First-principles data

When the gas-phase ligand exchange Ti(CH3)2Cp2 + SiH3N(CH3)2 → Ti(N(CH3)2)(CH3)Cp2 + SiH3CH3 is calculated with r²SCAN-D4//ωB97X-D3(BJ) (remark: not checked against measurements), the 298 K reaction enthalpy is -38.9 kJ mol⁻¹.
We ran harmonic transition-state theory on r²SCAN+rVV10//rev-vdW-DF2 on the reaction Ru(CH2CHCHCH2)(PhEt)* → Ru(CH2CHCHCH)(PhEt)* + H* on Ru(0001) precovered with 7.5 CO per nm² (1.59 nm² cell, PhEt: ethylbenzene) (remark: the same calculation in rev-vdW-DF2 missed its lab check on clean surfaces' barriers; an adsorbate's ring lies on the surface, and has nearly left its metal; an adsorbed state may be short-lived; may be too fast, as any rise to the separated fragments isn't counted) and found that its log10 of the forward rate constant in s⁻¹ at 200 °C is 10.0, its log10 of the forward rate constant in s⁻¹ at 300 °C is 10.7 and its log10 of the forward rate constant in s⁻¹ at 400 °C is 11.2.